First-principles data

Crystal & Symmetry & System & Method & Remark & Result \\
\hline
BaPdRuGe2 & I-4m2 & - & r2SCAN meta-GGA & - & mean atomic volume 21.7 Å3/atom \\
cubic cesium lead chloride & Pm-3m & +3% uniaxial strain along [110] & r2SCAN meta-GGA & - & strain energy Es 1.736 meV atom⁻¹; axial stress under uniaxial loading (tensile positive) 0.564 GPa \\
C18H12As4 & P-1 & - & r2SCAN+D3(BJ) & - & crystal density 1.965 g cm⁻³; avg. NN distance rNN 1.211 Å; unit-cell parameter a 7.439 Å; cell parameter along the b axis 7.743 Å; cell parameter along the c axis 8.964 Å \\
Ca2TiBiO6 & R3 & - & DFT-LDA & doubtful: it includes the strain energy of another functional's geometry & formation energy -2.76 eV/atom \\
NaSr2Ca2B3N6 & Fmmm & - & DFT (PBEsol) & - & transverse sound velocity vt of the polycrystalline aggregate 3.675 km s⁻¹; elastic Debye temperature θD 505.2 K \\
LaSm3N4 & Pm-3m & -1.2% uniaxial strain along [110] & PET-OMat-S (machine-learned potential) & - & strain energy Es 1.680 meV atom⁻¹; axial stress under uniaxial loading (tensile positive) -2.677 GPa \\
Al7NSb6 & I-4m2 & - & mBEEF & doubtful: it includes the strain energy of another functional's geometry & formation energy -0.20 eV/atom \\
Rb4Al5In & Imm2 & +2% biaxial strain in the (001) plane, other dimensions held & r2SCAN meta-GGA & - & computed lowest direct bandgap 0.472 eV \\
FePt4Co4 & I4/mmm & - & DFT (PBEsol) & - & mean atomic volume 12.7 Å3/atom \\
tetragonal BaCoS2 & P4/nmm & - & DFT (PBEsol) & - & magnetization M 0.03 μB/atom \\
Sc2Ti3N4 & P-3m1 & on the lattice of Sc2Zr3N4 & r2SCAN meta-GGA & doubtful & mean density of states in a window of roughly ±0.2 eV centred on EF 0.490 states/eV per atom \\
HfPd2 & I4/mmm & - & PET-OMat-S (machine-learned potential) & - & formation energy -0.83 eV/atom \\